DFT results

RuSi2 in I4/mmm / DFT (PBEsol) / formation energy: -0.30 eV/atom; vs lab value: RuSi2 (phase not stated): formation enthalpy = -16 kcal/mol (298 K)